Ga$_2$GeN (P6$_3$/mmc) by LDA (VWN) -> calculated band gap E$_g$ 0.0 eV
BiAlCl$_6$ (R-3) by hybrid DFT (HSE06) -> ΔH$_f$ -1.2 eV/atom
Al$_3$B$_2$Sb$_5$ (I-4m2) by SCAN -> atomic volume 25 A^3/atom
Pb4HgS5 (R-3m) by MACE-MPA-0 (machine-learned potential) -> atomic volume 26 A^3/atom